Q: What does r2SCAN+rVV10 give for hydroxylated rutile SnO2(110), with 4.7 terminal OH and 4.7 bridging OH per nm², after replacing 4.7 OH per nm² by Cl (1.29 nm² cell) (remark: from a provisional projection; sensitive to the slab's thickness)?
A: The mean ICOHP per Cl-Sn bond, added Cl with 1 Sn neighbors is -5.15 eV and the mean Cl-Sn bond order (ICOBI) for added Cl bonded to 1 Sn is 0.68.